DFT results

H2KO4P in P1
functional: r²SCAN+rVV10
mass density: 2.21 g/cm^3
energy above the convex hull of competing phases: 49 meV/atom
atomisation energy per atom: 4.52 eV/atom
observed: H2KO4P (I-42d): density 2.34 g/cm³ (single crystal, at 273 or 293 K)

monoclinic F6InKRb2
functional: DFT (r2SCAN)
mass density: 3.88 g/cm^3
atomisation energy per atom: 4.00 eV/atom

CdPbTe4Tl2 in I222
functional: r²SCAN+rVV10
mass density: 8.26 g/cm^3
energy above the convex hull of competing phases: 74 meV/atom
atomisation energy per atom: 2.71 eV/atom

B6Ba in Pm-3m
functional: DFT (r2SCAN)
mass density: 4.32 g/cm^3
energy above the convex hull of competing phases: -503 meV/atom
atomisation energy per atom: 6.10 eV/atom
density of states at the Fermi level: 0.01 per eV per atom
observed: density 4.25 g/cm³ (X-ray density)